{"compound": "La2MnAgAs2O2", "space_group": "P-4m2", "system": "neutral O vacancy, site 1d at 0 0 0.5, O-rich", "method": "DFT (r2SCAN)", "E_form [eV]": 4.5}
{"compound": "h-BN", "system": "carbon-beryllium pair (C_B–Be_B)", "method": "PBE0", "binding energy ((Be_B-C_B)⁰ formed from Be_B⁻¹ + C_B⁺¹, positive if bound) [eV]": 1.45, "binding energy ((Be_B-C_B)⁻¹ formed from Be_B⁻¹ + C_B⁰, positive if bound) [eV]": 0.21}
{"compound": "Cd₃S₂Se", "space_group": "Fdd2", "system": "sulfur-site vacancy, Wyck. 8a, frac. coords. 0 0 0.13", "method": "hybrid DFT (HSE06)", "remark": "further charges may be stable", "(+2/0) CTL above the VBM [eV]": 1.24, "(+2/0) CTL below the CBM [eV]": 0.65}
{"compound": "takedaite (B₂Ca₃O₆)", "system": "chlorine replacing oxygen", "method": "r2SCAN with HSE06 band edges", "photoluminescence linewidth at 300 K for recombination of a valence-band hole with the defect in charge state -1 [eV]": 1.03}
{"compound": "CNbTe₂V", "space_group": "P3m1", "method": "r2SCAN+rVV10", "layer thickness z_max − z_min from atomic coordinates [Å]": 6.08, "relaxation strain of the exfoliated layer [%]": 0.0, "interlayer distance in the bulk crystal [Å]": 9.67, "minimum interlayer atom–atom distance [Å]": 4.08}
{"compound": "HLiO₄S(0 1 0) slab", "space_group": "P2₁/c", "system": "top layer LiO, then O", "method": "r2SCAN+rVV10", "outward shift δz of outer O atoms with respect to mid-slab [Å]": -0.13, "outward shift δz of outer Li atoms with respect to mid-slab [Å]": -0.54}
{"compound": "PbZr3O8", "space_group": "I-42m", "system": "(114) surface, ending in half a plane of O over 2 O (out of 3 O) and PbZr, from the bulk band edges", "method": "hybrid DFT (HSE06)", "ionization potential (IP) [eV]": 8.5}
{"compound": "Pb3ZrTi2O9", "space_group": "Pmm2", "system": "Al on Ti's site", "method": "r2SCAN with HSE06 band edges", "remark": "further charges may be stable", "(0/-1) CTL above the VBM [eV]": 0.15, "(0/-1) CTL below the CBM [eV]": 3.24}